Computed values

As measured, LiTaO3 (R3c) has a formation enthalpy of -1419.2 kJ/mol (hexagonal, 298 K). MACE-MPA-0 (machine-learned potential) gives LiNbO3-type lithium tantalate a ΔE_f of -2.9 eV atom⁻¹.
GGA-PBE gives PtInGa in F-43m (remark: doubtful: it includes the strain energy of another functional's geometry) a ΔE_f of -0.5 eV atom⁻¹.
rVV10 gives a neutral Te monovacancy (V_Te) (site 3 of 3) in MoSTe3W in P3m1, #156 (24-atom cell) (remark: doubtful) a total magnetic moment per cell of 0.122 μB and a largest atomic spin magnetic moment of 0.028 μB.
r²SCAN predicts that β-ruthenium tetraphosphide(001) in P-1, #2 (11.7 Å film) has an E_vac − E_VBM of 5.1 eV.